CuPt-ordered In2PAs in R3m, -1% uniaxial strain along [0001] / PBE+D3(BJ) / E$_{strained}$ − E$_{unstrained}$: 0.789 meV atom⁻¹ / σ (uniaxial, tension positive): -0.911 GPa
hcp Co in P63/mmc / PET-OMat-S (machine-learned potential) / C$_{44}$: 80.31 GPa / Poisson's ratio (Voigt–Reuss–Hill average): 0.244 / speed of sound (longitudinal, polycrystalline): 5.505 km s⁻¹ / v$_{t}$ (polycrystal): 3.205 km s⁻¹ / Debye characteristic temperature from elastic data: 479.1 K; vs experiment: C44 75.3 GPa (hcp, single crystal, 298 K), Poisson's ratio 0.32 (α (hexagonal)), longitudinal speed of sound 5798 m/s, or 5.798 km/s (hcp, polycrystal), transverse speed of sound 3037 m/s (hcp, polycrystal), Debye temperature 445 K (calorimetric, low-temperature limit)